Within PET-OMAD-S+D3(BJ) (machine-learned potential), a neutral Se-site vacancy (V_Se) (site 3 of 4) in ordered Hf₀.₇₅Ti₀.₂₅Se₂ (space group P-3m1) (36 atoms per supercell, pure elements as reference) is found to have a formation energy of 2.4 eV.
Within SG4, Ti₂WNi (space group Fm-3m) is found to have a density of states within about 0.4 eV of the Fermi level of 0.719 states/eV per atom.